trimethylsilylated α-cristobalite SiO₂(101), with 2.4 OSiMe3 and 2.4 OH per nm², reaction O-H* + AlMe3 → O-AlMe2* + CH4 (first ligand exchange), lateral cell size 1.63 nm² by rev-vdW-DF2//r2SCAN+rVV10 (remark: not checked against measurements; includes a rearrangement after desorption) -> desorption energy E_des of the gaseous product -0.21 eV